Calculated properties

a-SiO2 with a surface OH coverage of 4.1 per nm², reaction PH2(tBu) → C4H10P* + H* (by P-H scission, with the H going to the surface's O, opening one of the surface's Si-O bonds; PH2(tBu) = (tert-butyl)phosphine), 1.45 nm² cell | rev-vdW-DF2//r2SCAN+rVV10 (remark: not checked against measurements; one patch of a glass that a learned potential made; the slab has a lower form) | ΔEr for forming the adsorbed products from the non-interacting reactants: 0.49 eV
the reaction Al(CH3CH(CH2)CH3)I* → AlI* + CH3CH(CH2)CH3* on Al/Sc-terminated Al3Sc(111) | r2SCAN+rVV10//rev-vdW-DF2 (remark: this method puts whole depositions too far uphill) | reaction energy for separately adsorbed reactants and products: 0.36 eV
P absorbed interstitially just beneath the NiSi(111) surface with Ni/Si termination, axes b < a < c, 1.3 P atoms/nm², most stable site up to 2.15 Å deep | rev-vdW-DF2 (remark: metastable, as a structure with a displaced host atom lies over 1 eV lower) | perpendicular height of phosphorus measured from the outermost atoms of the clean surface: -1.83 Å | shortest P–Si distance: 2.26 Å | shortest P–Ni distance: 2.29 Å | q_Bader(P): -0.89 e
non-crystalline In–Ga–Zn oxide with [In]:[Ga]:[Zn] = 3:1:1, O atom (bonded to 1 In, 1 Ga and 1 Zn; to 2 In, 1 Ga and 1 Zn without the defect; 2.15 Å from the defect) at an O vacancy (charge +2; the missing O was bonded to 2 In, 1 Ga and 1 Zn; nearest metals Zn at 2.1 Å, In at 2.5 Å, In at 2.5 Å, Ga at 2.7 Å and In at 3.5 Å) | r²SCAN (remark: such values missed their lab check; a learned potential made the glass; includes a lasting rearrangement of the glass) | NQCC C_Q for ¹⁷O: 4.84 MHz | electric field gradient asymmetry parameter: 0.24
gaseous ZnH(tBu), name: (tert-butyl)hydridozinc | binary-encounter-Bethe (BEB) theory on Hartree-Fock orbitals with an ωB97M-V threshold (remark: not checked against measurements) | k_ion (Maxwellian electrons, kBT = 2 eV): 4.1e-16 m³/s | k_ion (Maxwellian electrons, kBT = 3 eV): 3e-15 m³/s | k_ion (Maxwellian electrons, kBT = 5 eV): 1.9e-14 m³/s | k_ion (Maxwellian electrons, kBT = 10 eV): 9.7e-14 m³/s
the gas-phase dissociative ionization e⁻ + CH2FCF2 → CF2⁺ + CH2F + 2 e⁻, parent molecule: 1,1,2-trifluoroethyl radical | B2GP-PLYP-D3(BJ)//ωB97X-D3(BJ) (remark: not checked against measurements) | thermodynamic threshold energy at 0 K: 13.68 eV
Si(100)-(2×1), with one H on each dimer atom, full inhibitor layer of butanal (bound by butanal + H* → C4H9O*), 1.18 nm² cell, 6.8 molecules per nm² | HSE06-D3(BJ)//r2SCAN+rVV10 (remark: r2SCAN+rVV10 missed its lab check on layers' densities and losses; this layer may not form) | average ΔE of reaction per molecule: -1.87 eV | ΔEr of re-attaching the weakest-held molecule: -1.69 eV
N on O's site in amorphous In-Ga oxide (In:Ga = 1:5), at an O site originally bonded to Ga at 1.87 Å, Ga at 1.94 Å, In at 2.16 Å, Fermi level at the conduction band minimum, against ½N2 and ½O2 | DD-PBE0 (remark: a learned potential made the glass; not checked against measurements, and a related check on crystals missed; one site in one model; includes a lasting rearrangement of the glass) | E_f (q = +1): 6.25 eV
asymmetric Σ3 (22-1)/(001) tilt boundary about [1-10] in face-centred cubic gold | GGA-PBEsol (remark: the same calculation in r2SCAN missed its lab check) | EGB: 0.360 J m-2
WSi2 (I4/mmm), randomly placed Si atoms on W sites, 12.2 per 100 lattice sites, or 37% of the W sites | GGA-PBEsol (remark: the lattice partly rebuilt itself on relaxing) | minimum interatomic distance r_min for W-W pairs: 3.06 Å | smallest separation between any tungsten atom and its nearest silicon neighbour: 2.48 Å | minimum interatomic distance r_min for Si-Si pairs: 2.31 Å
the aqueous cleavage of the Ge-Si bond of GeH2(SiH3)-SiH3 (a cluster model of SiGe) by water (helped by H3PO4), 3 further explicit waters, etchant at 1 mol/L, direct path with no adduct | ωB97M-V/C-PCM//B3LYP-D4 (remark: this method missed its lab check; ωB97M-V's barriers for Ge and SiGe are far above those from measured etch rates) | overall free-energy barrier ΔG‡ (25 °C, largest climb from the reactants or any earlier minimum): 215.8 kJ/mol | log10 of the reaction rate per bond in 1/s from the Eyring equation at 25 °C with 1 M etchant: -25.0
Al–I bond cleavage (Al(N(CH3)2)2I* → Al(N(CH3)2)2* + I*) on the Al termination of γ-TiAl(110) | optB88-vdW//rev-vdW-DF2 (remark: the same calculation in rev-vdW-DF2 missed its lab check) | activation barrier relative to the adsorbed reactant: 0.25 eV | apparent activation barrier, referenced to the gas-phase reactant: -2.70 eV